Simulation summary

* Ac1 F1 Se1 (P63/mmc, #194): DFT-r2SCAN hole mass (in the ab plane) 1.2 m_e, hole mass (along c) 0.57 m_e
* Cs2 Ni1 Te2 (Immm, #71): r2SCAN+rVV10 hole mass (along b) 1.4 m_e, hole mass (along a) 1.6 m_e, hole mass (along c) 5.5 m_e